{"compound": "B2 HfPd(100)", "method": "DFT (LDA)", "work function φ [eV]": 4.8}
{"compound": "GdAlSi(110)", "space_group": "I4_1md, No. 109", "method": "DFT (r2SCAN)", "work function φ [eV]": 4.0}
{"compound": "Ni2TiIn", "space_group": "Fm-3m", "system": "(331) surface, no spin", "method": "DFT (PBEsol)", "work function φ [eV]": 4.1}
{"compound": "Sc2Ti3Ge4", "space_group": "P21/c", "system": "(30-2) surface", "method": "DFT (r2SCAN)", "work function φ [eV]": 3.9}